DFT results

TiSi2 (Cmcm), Ge on Ti's site; PBEsol (remark: not checked against measurements); formation energy above that of the most favorable Ge site, at the Ti-rich extreme where the formation energy of a native defect falls to zero 4.88 eV; formation energy above that of the most favorable Ge site, at the Si-rich extreme where the formation energy of a native defect falls to zero 1.09 eV; formation energy relative to the most stable Ge site, at the midpoint of the chemical potential range 2.98 eV